First-principles data

crystal & system & functional & remark & result \\
\hline
pristine Ru(0001) & surface Ru atom (bonded to 9 Ru, and to Ga of the adsorbate; level with the adsorbate-free surface's top heavy atom; one of 3 alike) beside reacted GaEt3 (split into C2H5Ga (on Ru) and 2 × C2H5 (on Ru)), adsorption density 0.99 nm⁻² & RPBE ΔSCF on r2SCAN+rVV10 geometries & its lab check passed, but had no case like this; other products may be lower & Ru 3d5/2 binding energy (referenced to the Fermi level, calibrated to one measured line) 279.61 eV; binding energy offset of the ruthenium 3d5/2 photoemission peak from the substrate's own peak -0.39 eV \\
clean (110)-oriented RuAl surface & surface Ru atom (bonded to 6 Al and 4 Ru, and to Cl of the adsorbate; level with the adsorbate-free surface's top heavy atom; one of 2 alike) beside reacted SOCl2 (split into OS (on Al and Ru) and 2 × Cl (on Al and Ru)), adsorption density 1.00 nm⁻² & PBEsol ΔSCF on r2SCAN+rVV10 geometries & its lab check passed, but had no case like this; its calibration, in a metal, may not carry over; other products may be lower & Ru 3d5/2 binding energy (referenced to the Fermi level, calibrated to one measured line) 278.66 eV \\